First-principles data

crystal & symmetry & case & theory & result \\
\hline
Be₂GeSiN₄ & I-4 & - & r2SCAN meta-GGA & electron density-of-states effective mass 0.65 m₀; hole density-of-states effective mass 2.68 m₀; closest approach in energy of the next band to the lowest conduction band in the vicinity of the CBM 0.00 eV; electron effective mass in the lightest direction 0.31 m₀; maximum directional electron effective mass 0.46 m₀; energy of the lowest opposite-spin conduction state above the conduction band minimum 0.00 eV \\
Zn₃MgO₄ & Cm & - & r2SCAN meta-GGA & atomic volume 11.8 Å3/atom \\
TlPd₅Sb & P4/mmm & - & r2SCAN meta-GGA & total magnetic moment per atom 0.00 μB per atom \\
Zn₂SrSb₂ (103) surface & I4/mmm & - & r2SCAN meta-GGA & VBM depth below vacuum 3.86 eV \\
InNb3N4 & Pm-3m & wavelength: 633, thickness: 10 & DFT (PBEsol) & mean absorption cross section per unit volume of a small sphere in water at wavelengths from 400 to 700 nm 35.3 μm² per μm³; mean absorption cross section per unit volume of a small sphere in water at wavelengths from 700 to 1350 nm 1.23 μm² per μm³; avg. imaginary dielectric constant from band-to-band transitions (800–2500 nm) 35.3 \\
SnPt₂Y & P6₃/mmc & - & DFT (PBEsol) & calculated band-gap energy 0.00 eV \\
MgSr₂Ge₂O₇ (111) surface & P-42₁m & - & r2SCAN+rVV10 & specific surface energy 1.20 J m⁻² \\
TiSrN₂ & P4/nmm & - & r2SCAN meta-GGA & modulus of rigidity (G) 56 GPa; E-modulus 148 GPa \\